DFT results

cubic C in Fd-3m, silver substitutional; HSE06 hybrid DFT; ZPL energy for hole capture by the -1 charge state 3.37 eV; lattice relaxation energy for hole capture by the -1 charge state 0.14 eV; average phonon energy for hole capture in charge state -1 101 meV; lower bound on the Huang–Rhys factor S for hole capture in charge state -1 1.4; classical barrier for nonradiative hole capture in charge state -1 18.50 eV; PL peak position for radiative hole capture by the -1 charge state 3.23 eV
w-AlN, cobalt interstitial; HSE06 hybrid DFT (remark: a lower state may be missing; this method missed its lab check on levels); zero-phonon energy for electron capture at a centre of charge +2 4.19 eV; lattice relaxation energy for electron capture by the +2 charge state 0.78 eV; mean energy of the phonons coupled to electron capture by a center of charge +2 89 meV; Huang–Rhys factor S (lower bound, electron capture, q = +2) 8.8; classical barrier for nonradiative electron capture in the +2 charge state 3.74 eV; luminescence band maximum for radiative capture of an electron by the defect with charge +2 3.41 eV
cubic BAs in F-43m, ruthenium interstitial; DD-RSH-CAM (remark: a lower state may be missing; this method missed its lab check on levels); zero-phonon energy for electron capture at a centre of charge +1 1.44 eV; lattice relaxation energy for electron capture by the +1 charge state 0.32 eV; mean energy of the phonons coupled to electron capture by a center of charge +1 31 meV; Huang–Rhys factor S (lower bound, electron capture, q = +1) 10.3; classical barrier for nonradiative electron capture in the +1 charge state 0.99 eV; luminescence band maximum for radiative capture of an electron by the defect with charge +1 1.12 eV
3C-SiC, substitutional gold impurity at the carbon site; DD-RSH-CAM; ZPL energy for hole capture by the +2 charge state 1.42 eV; lattice relaxation energy for hole capture by the +2 charge state 0.27 eV; average phonon energy for hole capture in charge state +2 73 meV; classical barrier for nonradiative hole capture in charge state +2 1.27 eV; PL peak position for radiative hole capture by the +2 charge state 1.16 eV; emission bandwidth at 300 K for hole capture by a center of charge +2 0.35 eV
MgAl2O4 spinel in Fd-3m, interstitial As; r2SCAN with HSE06 band edges (remark: a lower state may be missing; an unsure finite-size correction); zero-phonon energy for electron capture at a centre of charge +3 3.61 eV; lattice relaxation energy for electron capture by the +3 charge state 2.50 eV; mean energy of the phonons coupled to electron capture by a center of charge +3 54 meV; classical barrier for nonradiative electron capture in the +3 charge state 0.12 eV; emission FWHM at 300 K for electron capture in charge state +3 0.98 eV
CuAu-ordered Ga0.5Al0.5As, substitutional bismuth impurity at the gallium site, alloy with an ordered atomic arrangement; HSE06 hybrid DFT; zero-phonon energy for electron capture at a centre of charge +1 0.98 eV; lattice relaxation energy for electron capture by the +1 charge state 0.15 eV; mean energy of the phonons coupled to electron capture by a center of charge +1 31 meV; Huang–Rhys factor S (lower bound, electron capture, q = +1) 4.7; classical barrier for nonradiative electron capture in the +1 charge state 1.17 eV; luminescence band maximum for radiative capture of an electron by the defect with charge +1 0.83 eV
α-quartz GeO2 in P3121, substitutional phosphorus impurity at the oxygen site; r2SCAN with HSE06 band edges (remark: this method missed its lab check on levels); ZPL energy for hole capture by the -1 charge state 4.22 eV; lattice relaxation energy for hole capture by the -1 charge state 1.13 eV; average phonon energy for hole capture in charge state -1 49 meV; lower bound on the Huang–Rhys factor S for hole capture in charge state -1 23.4; classical barrier for nonradiative hole capture in charge state -1 2.10 eV; emission bandwidth at 300 K for hole capture by a center of charge -1 0.64 eV
monoclinic ordered In0.125Al0.875N in Cm, substitutional carbon impurity at the indium site, alloy with an ordered atomic arrangement; HSE06 hybrid DFT (remark: a charge may not be stable; this method missed its lab check on levels); ZPL energy for hole capture by the 0 charge state 3.87 eV; lattice relaxation energy for hole capture by the 0 charge state 1.34 eV; average phonon energy for hole capture in charge state 0 72 meV; lower bound on the Huang–Rhys factor S for hole capture in charge state 0 18.6; classical barrier for nonradiative hole capture in charge state 0 1.19 eV; PL peak position for radiative hole capture by the 0 charge state 2.53 eV
wurtzite CdS, substitutional germanium impurity at the cadmium site; r2SCAN+rVV10 with HSE06 band edges (remark: a charge may not be stable); ZPL energy for hole capture by the +1 charge state 1.40 eV; lattice relaxation energy for hole capture by the +1 charge state 0.82 eV; average phonon energy for hole capture in charge state +1 31 meV; lower bound on the Huang–Rhys factor S for hole capture in charge state +1 26.0; classical barrier for nonradiative hole capture in charge state +1 0.11 eV; emission bandwidth at 300 K for hole capture by a center of charge +1 0.51 eV
h-BN in P63/mmc, substitutional germanium impurity at the boron site; r2SCAN+rVV10 with HSE06 band edges (remark: this method missed its lab check on levels); zero-phonon energy for electron capture at a centre of charge +1 2.77 eV; lattice relaxation energy for electron capture by the +1 charge state 2.08 eV; mean energy of the phonons coupled to electron capture by a center of charge +1 39 meV; Huang–Rhys factor S (lower bound, electron capture, q = +1) 53.4; classical barrier for nonradiative electron capture in the +1 charge state 0.06 eV
zinc-blende GaAs in F-43m, Ti on Ga's site; r2SCAN with HSE06 band edges (remark: this method missed its lab check on levels); zero-phonon energy for electron capture at a centre of charge +1 0.80 eV; lattice relaxation energy for electron capture by the +1 charge state 0.12 eV; mean energy of the phonons coupled to electron capture by a center of charge +1 27 meV; Huang–Rhys factor S (lower bound, electron capture, q = +1) 4.4; classical barrier for nonradiative electron capture in the +1 charge state 0.98 eV; emission FWHM at 300 K for electron capture in charge state +1 0.19 eV
rutile TiO2 in P42/mnm, Sb on Ti's site; HSE06 hybrid DFT (remark: this method missed its lab check on levels); ZPL energy for hole capture by the 0 charge state 3.16 eV; lattice relaxation energy for hole capture by the 0 charge state 0.85 eV; average phonon energy for hole capture in charge state 0 79 meV; lower bound on the Huang–Rhys factor S for hole capture in charge state 0 10.9; classical barrier for nonradiative hole capture in charge state 0 1.56 eV; PL peak position for radiative hole capture by the 0 charge state 2.31 eV
molybdenite (MoS2) in P63/mmc, substitutional silver impurity at the molybdenum site; HSE06 hybrid DFT; zero-phonon energy for electron capture at a centre of charge 0 0.91 eV; lattice relaxation energy for electron capture by the 0 charge state 0.02 eV; luminescence band maximum for radiative capture of an electron by the defect with charge 0 0.89 eV; emission FWHM at 300 K for electron capture in charge state 0 0.08 eV
cubic ZnTe in F-43m, substitutional nickel impurity at the zinc site; r2SCAN+rVV10 with HSE06 band edges (remark: this method missed its lab check on levels); zero-phonon energy for electron capture at a centre of charge 0 1.19 eV; lattice relaxation energy for electron capture by the 0 charge state 0.17 eV; mean energy of the phonons coupled to electron capture by a center of charge 0 17 meV; Huang–Rhys factor S (lower bound, electron capture, q = 0) 10.2; classical barrier for nonradiative electron capture in the 0 charge state 1.46 eV; emission FWHM at 300 K for electron capture in charge state 0 0.23 eV
cubic ordered InAs0.25P0.75 in P-43m, aluminum interstitial, alloy with an ordered atomic arrangement; r2SCAN+rVV10 with HSE06 band edges (remark: a lower state may be missing; an unsure finite-size correction); ZPL energy for hole capture by the +2 charge state 0.66 eV
alpha-CaF2, ruthenium interstitial; DD-RSH-CAM (remark: a lower state may be missing; this method missed its lab check on levels); ZPL energy for hole capture by the +1 charge state 6.92 eV; lattice relaxation energy for hole capture by the +1 charge state 2.43 eV; average phonon energy for hole capture in charge state +1 45 meV; lower bound on the Huang–Rhys factor S for hole capture in charge state +1 53.7; classical barrier for nonradiative hole capture in charge state +1 2.07 eV; PL peak position for radiative hole capture by the +1 charge state 4.49 eV
zinc-blende AlP in F-43m, Ge on P's site; r2SCAN with HSE06 band edges (remark: this method missed its lab check on levels); zero-phonon energy for electron capture at a centre of charge 0 1.31 eV; lattice relaxation energy for electron capture by the 0 charge state 0.32 eV; mean energy of the phonons coupled to electron capture by a center of charge 0 44 meV; Huang–Rhys factor S (lower bound, electron capture, q = 0) 7.2; classical barrier for nonradiative electron capture in the 0 charge state 0.78 eV; emission FWHM at 300 K for electron capture in charge state 0 0.33 eV
GeSi3 in P-4m2, Pt on Si's site, an ordered alloy, on the 1c site with 4 Si neighbours at a mean 2.36 Å; HSE06 hybrid DFT (remark: this method missed its lab check on levels); ZPL energy for hole capture by the -1 charge state 0.68 eV; lattice relaxation energy for hole capture by the -1 charge state 0.14 eV; average phonon energy for hole capture in charge state -1 30 meV; lower bound on the Huang–Rhys factor S for hole capture in charge state -1 4.6; classical barrier for nonradiative hole capture in charge state -1 0.51 eV; PL peak position for radiative hole capture by the -1 charge state 0.54 eV
α-Al2O3, substitutional bismuth impurity at the aluminum site; HSE06 hybrid DFT; zero-phonon energy for electron capture at a centre of charge +1 5.33 eV; lattice relaxation energy for electron capture by the +1 charge state 1.22 eV; mean energy of the phonons coupled to electron capture by a center of charge +1 92 meV; Huang–Rhys factor S (lower bound, electron capture, q = +1) 13.2; classical barrier for nonradiative electron capture in the +1 charge state 3.48 eV; luminescence band maximum for radiative capture of an electron by the defect with charge +1 4.12 eV
zeta-Nb2O5, substitutional phosphorus impurity at the niobium site; r2SCAN with HSE06 band edges; ZPL energy for hole capture by the -2 charge state 3.63 eV; lattice relaxation energy for hole capture by the -2 charge state 0.85 eV; average phonon energy for hole capture in charge state -2 85 meV; lower bound on the Huang–Rhys factor S for hole capture in charge state -2 10.0; classical barrier for nonradiative hole capture in charge state -2 2.27 eV; emission bandwidth at 300 K for hole capture by a center of charge -2 0.66 eV
wurtzite ZnO in P63mc, substitutional arsenic impurity at the oxygen site; r2SCAN with HSE06 band edges (remark: this method missed its lab check on levels); ZPL energy for hole capture by the -1 charge state 2.00 eV; lattice relaxation energy for hole capture by the -1 charge state 0.52 eV; average phonon energy for hole capture in charge state -1 49 meV; lower bound on the Huang–Rhys factor S for hole capture in charge state -1 10.7; classical barrier for nonradiative hole capture in charge state -1 1.04 eV; emission bandwidth at 300 K for hole capture by a center of charge -1 0.44 eV
zinc-blende GeSi in F-43m, Ba on Ge's site; DD-RSH-CAM (remark: not converged with the cell's size); zero-phonon energy for electron capture at a centre of charge 0 0.55 eV; lattice relaxation energy for electron capture by the 0 charge state 0.21 eV; mean energy of the phonons coupled to electron capture by a center of charge 0 20 meV; classical barrier for nonradiative electron capture in the 0 charge state 0.14 eV; luminescence band maximum for radiative capture of an electron by the defect with charge 0 0.34 eV; emission FWHM at 300 K for electron capture in charge state 0 0.25 eV
B-Ta2O5, zinc interstitial; DD-RSH-CAM (remark: a lower state may be missing; this method missed its lab check on levels); ZPL energy for hole capture by the +1 charge state 5.06 eV; lattice relaxation energy for hole capture by the +1 charge state 0.69 eV; average phonon energy for hole capture in charge state +1 90 meV; lower bound on the Huang–Rhys factor S for hole capture in charge state +1 7.7; classical barrier for nonradiative hole capture in charge state +1 6.89 eV; PL peak position for radiative hole capture by the +1 charge state 4.37 eV
cubic BP, substitutional arsenic impurity at the boron site; r2SCAN with HSE06 band edges; zero-phonon energy for electron capture at a centre of charge +2 0.98 eV; lattice relaxation energy for electron capture by the +2 charge state 0.09 eV; mean energy of the phonons coupled to electron capture by a center of charge +2 61 meV; Huang–Rhys factor S (lower bound, electron capture, q = +2) 1.5; classical barrier for nonradiative electron capture in the +2 charge state 2.22 eV; emission FWHM at 300 K for electron capture in charge state +2 0.19 eV